Computed values

compound  space group  theory  energy spacing of the two uppermost valence bands [eV]
Sr2Ca3Sb4  P21/c  r2SCAN+rVV10  0.00